Relaxed structures from a DFT study of the aqueous cleavage of the In-O bond of InF2(H2O)-OIn(OH)2(H2O) (a cluster model of In2O3) by F⁻; 3 further explicit waters

They can include metastable forms and fragments. Learned potentials proposed many of the starting structures.

An intermediate (3 F, 12 H, 2 In and 8 O atoms, charge -1, singlet), relaxed in B3LYP-D4 in a continuum of water:
25
pbc="F F F"
O 2.6 -0.812 2.922
In 1.375 -0.874 1.212
O -0.466 -0.172 1.956
O 2.481 0.479 0.046
O -0.039 -0.696 -0.876
In -0.946 1.33 -1.616
O 1.046 2.169 -1.135
F -1.684 3.188 -2.138
F -0.331 0.783 -3.51
F -2.802 0.354 -1.8
O -2.328 -1.944 -0.618
O 1.344 -2.854 0.59
O -1.379 1.666 0.519
H 2.221 -1.383 3.607
H -1.014 0.904 1.146
H 3.167 0.897 0.589
H 1.523 2.456 -1.929
H 0.479 -1.103 -1.591
H 1.67 1.485 -0.643
H -0.829 -1.307 -0.726
H -2.71 -1.127 -1.03
H -2.629 -1.936 0.303
H 1.937 -3.363 1.162
H -2.332 1.732 0.69
H -0.352 0.127 2.871

The products' complex (3 F, 12 H, 2 In and 8 O atoms, charge -1, singlet), relaxed in B3LYP-D4 in a continuum of water:
25
pbc="F F F"
O -1.526 -0.884 -0.793
In -1.243 -0.549 1.267
O 0.62 -1.59 1.4
O -2.375 -1.54 2.689
O -0.265 1.276 1.605
In 2.174 0.534 -1.668
O -0.028 0.829 -1.936
F 4.197 0.286 -1.254
F 2.265 -0.362 -3.544
F 2.398 2.468 -2.402
O 1.964 1.371 0.394
O -3.239 0.808 1.164
O 1.766 -1.492 -0.835
H 1.226 -2.02 -1.443
H -2.446 -0.707 -1.039
H -1.847 -2.271 3.045
H -0.647 0.132 -1.484
H -0.827 2.032 1.382
H -0.319 1.696 -1.611
H 2.599 0.984 1.016
H 1.04 1.334 0.865
H -4.039 0.279 1.01
H -3.214 1.442 0.428
H 1.286 -1.542 0.098
H 0.48 -2.516 1.646

The reactants' complex (3 F, 12 H, 2 In and 8 O atoms, charge -1, singlet), relaxed in B3LYP-D4 in a continuum of water:
25
pbc="F F F"
O -1.734 -2.855 1.882
In -0.712 -1.211 1.216
O 0.367 0.149 2.37
O 1.241 -2.254 0.675
O -0.749 -0.652 -0.83
In -0.209 1.411 -1.373
O 1.372 1.379 0.275
F 0.629 3.215 -1.993
F -1.433 1.323 -3.06
F 2.745 -0.683 -0.612
O 1.435 0.309 -2.559
O -2.49 0.189 1.4
O -1.622 2.153 0.033
H -1.162 -3.635 1.817
H -0.241 0.679 2.909
H 0.982 1.031 1.138
H 1.735 -2.574 1.447
H -0.259 -1.286 -1.375
H 2.019 0.668 0.018
H 2.035 -0.14 -1.882
H 2.001 0.915 -3.063
H -3.29 -0.172 0.986
H -2.22 1.02 0.836
H -2.313 2.659 -0.419
H 1.872 -1.638 0.165

A reactant or product on its own (2 F, 6 H, 2 In and 5 O atoms, singlet), relaxed in B3LYP-D4 in a continuum of water:
15
pbc="F F F"
O 1.347 1.358 0.784
In -0.861 1.268 0.469
O -1.69 2.689 1.623
O -1.122 -0.605 1.631
O -0.86 0.485 -1.379
In 0.333 -1.138 -1.661
O 0.758 -2.298 -3.266
F -0.2 -2.353 -0.033
F 2.149 -0.506 -0.836
H 1.636 1.207 1.7
H -1.885 3.473 1.085
H -0.658 -0.624 2.485
H -0.765 -1.37 1.085
H 1.783 0.651 0.221
H 0.033 -2.237 -3.909
